Simulation summary

Calculations on the reaction C2H4(g) → C2H4* (addition to dangling bonds; one C atom bonds to each site) at two neighbouring atoms of a step's edge (bare C and bare C) on 4H-SiC(0001) with single-bilayer steps and hydrogen passivation everywhere but the reaction site (in-plane supercell area 2.62 nm²) with rev-vdW-DF2//r²SCAN+rVV10 (remark: not checked against measurements) yield a ΔE_ads before reaction (negative if bound) of -0.23 eV and a reaction energy relative to the separated reactants of -3.24 eV.

With RPBE//r²SCAN+rVV10, we obtain for the ligand transfer F* + SiCl(CH3)3 → Cl* + SiF(CH3)3, which hands Cl to a top Zr atom (originally bonded to 6 F) on β-ZrF4(100) (1.54 nm² cell) (remark: not checked against measurements) an adsorption energy of the reactant in the initial state, negative when bound of 0.28 eV, an overall reaction energy, separated reactants to separated products of 0.05 eV, a reaction energy to the adsorbed products, referenced to the separated reactants, excluding desorption of 0.41 eV and a desorption energy (E_des) of the gas-phase product of -0.37 eV.